DFT results

LaY2HfN4 [P2/m]; r²SCAN; density of states at the Fermi energy including spin-orbit interaction: 0.16 per eV per atom; cohesive energy with SOC: 6.42 eV per atom
La2CoPt3Si4 [P-4m2]; r²SCAN; density of states at the Fermi energy including spin-orbit interaction: 0.40 per eV per atom; cohesive energy with SOC: 5.71 eV per atom
CrHfSe4 [P2/m]; r²SCAN+rVV10; density of states at the Fermi energy including spin-orbit interaction: 0.41 per eV per atom
Ba2Cu2CoAmO7 [Pmm2]; r²SCAN+U; density of states at the Fermi energy including spin-orbit interaction: 0.19 per eV per atom